DFT results

Formula	Space group	Functional	Remark	Formation energy [eV per atom]
In2Al2PSbAs2	Pm	PET-OMat-S (machine-learned potential)	-	-0.3
half-Heusler CoNbSb	F-43m	DFT (PBEsol)	-	-0.3
LiSrSb (lithium strontium antimonide)	P4/nmm, tetragonal	r²SCAN+D3(BJ)	doubtful: it includes the strain energy of another functional's geometry	-1.1
Ba₉Te₂Se	C2/m, monoclinic	r2SCAN meta-GGA	-	-1.0
Ti4InGeC2	P-6m2	PET-MAD-S 1.6 (machine-learned potential)	-	-0.9
Ga-Pb compound Ga₄Pb	I4/m, tetragonal	HSE06 hybrid DFT	-	0.1
PdNb₂S₄Se₂	C2/m, monoclinic	rVV10	-	-0.9
LaC₈ (lanthanum carbide)	P6/mmm, hexagonal	vdW-DF3-opt2	-	-0.1